DFT results

Task: estimate the GFN1-xTB (tight binding) result for hexagonal diamond elemental tin.
Answer: bulk modulus B 58 GPa
In the lab, Sn (I41/amd) shows a bulk modulus of 58 GPa (polycrystal, 293 K).

Q: What does PBE give for Nd2O2Se (neodymium oxyselenide) (P-3m1, no. 164) (+2% biaxial strain in the (0001) plane)?
A: The net spin moment is 1.2 μB/atom.

Q: What does LDA (VWN) give for Ca2CdGe (Fmmm) (+2% uniaxial strain along [001])?
A: The electronic DOS in a window of about ±0.2 eV centered on the Fermi energy is 0.360 states/eV per atom.

Q: What does PBE give for In2NAs (P-4m2, no. 115) (on the lattice of In2NP) (remark: doubtful)?
A: The electronic DOS in a window of about ±0.2 eV centered on the Fermi energy is 0.124 states/eV per atom.